First-principles data

Ga2CaBa2As4 [#12] (temperature: 600 K) was studied in r2SCAN+rVV10, where its frequency ω at which the normalized cumulative κ_L reaches 50% equals 42 cm^-1 and its frequency ω at which the normalized cumulative κ_L reaches 90% equals 97 cm^-1.
Sr3SeS2 [P-3m1] (at 300 K) was studied in r2SCAN+rVV10, where its frequency ω at which the normalized cumulative κ_L reaches 50% equals 68 cm^-1 and its frequency ω at which the normalized cumulative κ_L reaches 90% equals 124 cm^-1.
Within r2SCAN+rVV10, alpha-BeI2 (temperature: 600 K) is found to have a frequency ω at which the normalized cumulative κ_L reaches 50% of 53 cm^-1 and a frequency ω at which the normalized cumulative κ_L reaches 90% of 395 cm^-1.
Be3Al2Si6O18 [P6/mcc] (at 300 K) was studied in r2SCAN, where its frequency ω at which the normalized cumulative κ_L reaches 50% equals 87 cm^-1 and its frequency ω at which the normalized cumulative κ_L reaches 90% equals 235 cm^-1.
Within r2SCAN, Cr4CoAgSe8 [#216] (temperature: 600 K) is found to have a frequency ω at which the normalized cumulative κ_L reaches 50% of 32 cm^-1 and a frequency ω at which the normalized cumulative κ_L reaches 90% of 100 cm^-1.
WZnSr2O6 [#14] (temperature: 300 K) was studied in r2SCAN, where its frequency ω at which the normalized cumulative κ_L reaches 50% equals 64 cm^-1 and its frequency ω at which the normalized cumulative κ_L reaches 90% equals 347 cm^-1.
Within r2SCAN, CoMn2Ge [#44] (temperature: 600 K) is found to have a frequency ω at which the normalized cumulative κ_L reaches 50% of 99 cm^-1 and a frequency ω at which the normalized cumulative κ_L reaches 90% of 201 cm^-1.
Al2CuAgTe4 [#82] (temperature: 300 K) was studied in r2SCAN+rVV10, where its frequency ω at which the normalized cumulative κ_L reaches 50% equals 25 cm^-1 and its frequency ω at which the normalized cumulative κ_L reaches 90% equals 75 cm^-1.